DFT-r2SCAN gives beta1-NdMg<sub>3</sub> an incompressibility of 41 GPa.

r2SCAN+rVV10 gives Ac1 Cl1 O1 [P4/nmm, #129] a modulus of rigidity of 36 GPa and a Young's modulus (Y) of 94 GPa.

DFT-PBE gives Be1 N4 P2 [P2<sub>1</sub>/m, #11] a modulus of rigidity of 121 GPa and a Young's modulus (Y) of 299 GPa.

DFT-r2SCAN gives Ge2AsP3 [Pnma] an E<sub>f</sub> of 0.0 eV per atom.

DFT-PBE predicts that B1 Co1 Mn1 [Fmmm, #69] has a largest site-resolved magnetic moment of 1.17 μ_B, a saturation magnetization of 0.99 T, a Fermi-level spin polarization magnitude of 15 % and an E(lowest non-FM order) − E(FM) of 43 meV per magnetic atom.

r2SCAN+rVV10 predicts that KH2AsO4 [Fdd2] has a cell volume per atom of 13 A^3/atom.

DFT-r2SCAN predicts that EuNb2VN4 [P-3m1] has a largest site-resolved magnetic moment of 6.45 μ_B, a saturation magnetization of 1.05 T, a Fermi-level spin polarization magnitude of 91 % and an E(lowest non-FM order) − E(FM) of 25 meV per magnetic atom.

r2SCAN+rVV10 gives B1 Mn1 O3 [R-3, #148] a computed minimum vertical gap between the valence and conduction bands of 0.98 eV.

DFT-r2SCAN gives As7 Er6 Sc2 [Fm-3m, #225] a cell volume per atom of 24 A^3/atom.

DFT-r2SCAN gives Eu1 Mg1 Si1 [P-62m, #189] a modulus of rigidity of 40.6 GPa and a Young's modulus (Y) of 96 GPa.

DFT-HSE06 predicts that As2 F3 Mn2 Ta1 [Cm, #8] has a computed bandgap energy of 0.7 eV.

DFT-r2SCAN gives three-layer Aurivillius La<sub>2</sub>Bi<sub>2</sub>Ti<sub>3</sub>O<sub>12</sub> a mass density of 7.12 g cm⁻³, an energy relative to competing phases of 2 meV per atom and an atomization energy per atom of 6.17 eV per atom.

HSEsol predicts that alpha-Mg<sub>3</sub>Bi<sub>2</sub> has a total magnetic moment per atom of 0.0 Bohr magnetons per atom.

r2SCAN+U predicts that brunogeierite (Fe<sub>2</sub>GeO<sub>4</sub>) has a mass density of 5.49 g cm⁻³ and an energy relative to competing phases of -43 meV per atom. As measured, it has a density of 5.51 g/cm³ (brunogeierite, calculated from X-ray cell).

r2SCAN+rVV10 gives Br2 Mo1 Nb1 S2 [Imm2, #44] (without spin polarization) an E<sub>f</sub> of -1.1 eV per atom.

DFT-HSE06 predicts that Ag1 Br1 Te2 [P2<sub>1</sub>/c, #14] has a computed minimum vertical gap between the valence and conduction bands of 1.73 eV.